intermetallic Sc5Mg4Cu [P4/mmm]
functional: r2SCAN
NN Sc–Cu separation: 2.84 Å
NN Sc–Mg separation: 3.11 Å